{"formula": "BaLaPd4GeSi3", "sg": "P21/m", "case": "(103) surface", "xc": "PBEsol", "γ_surf [J m⁻²]": 1.04}
{"formula": "La3AsSe3", "sg": "R3c, No. 161", "xc": "a search for surface states (r2SCAN+rVV10)", "remark": "may differ on a face or cut of like energy", "theoretical band gap at the surface [eV]": 1.20}
{"formula": "Mg6B14O26(SO4)", "sg": "R3, No. 146", "xc": "PBEsol", "formation energy [eV atom⁻¹]": -2.52}
{"formula": "Mn2Fe2Rh5Hg3", "sg": "P4/mmm", "xc": "r2SCAN", "remark": "the magnetic order is undecided", "magnetic moment [Bohr magnetons per atom]": 0.00}
{"formula": "Na5(CN2)2", "sg": "C2/m", "xc": "r2SCAN+rVV10", "magnetic moment [Bohr magnetons per atom]": 0.00}
{"formula": "AgTaO3", "sg": "Pnma, No. 62", "xc": "r2SCAN", "ρ [g/cm3]": 9.24, "decomposition energy (negative if stable) [meV atom⁻¹]": -1, "atomization energy per atom [eV atom⁻¹]": 6.10, "expt.": "AgTaO3 (perovskite type): density 9.244 g/cm³ (X-ray cell volume)"}
{"formula": "Zr13Ta3N16", "sg": "Pm-3m, No. 221", "xc": "r2SCAN", "ρ [g/cm3]": 8.62, "decomposition energy (negative if stable) [meV atom⁻¹]": 90, "atomization energy per atom [eV atom⁻¹]": 7.20, "total DOS at the Fermi energy [per eV per atom]": 0.31}
{"formula": "natisite-type Na2TiGeO5", "case": "(101)-oriented surface, another cut", "xc": "r2SCAN", "remark": "may be polar", "γ_surf [J m⁻²]": 1.21}
{"formula": "NbOsSi2", "sg": "Pbam, No. 55", "xc": "r2SCAN", "theoretical band-gap energy [eV]": 0.00}
{"formula": "NaLi2TlP2O7", "sg": "C222_1, No. 20", "case": "(001)-oriented surface", "xc": "r2SCAN+rVV10", "remark": "about 0.5 eV more on a face of like energy", "ionisation energy I at the semilocal level [eV]": 5.61, "semilocal EA [eV]": 0.60}
{"formula": "alpha′-Ga2S3", "sg": "Cc, No. 9", "case": "(10-1)-oriented surface", "xc": "r2SCAN", "γ_surf [J m⁻²]": 0.50}
{"formula": "HfSi", "sg": "Cmcm, No. 63", "case": "(111)-oriented surface", "xc": "r2SCAN", "remark": "on (111), with the saddle 0.02 eV below the gas", "DFT-r2SCAN reaction barrier for NH3 dissociation starting from the free molecule and clean surface [eV]": 0.00}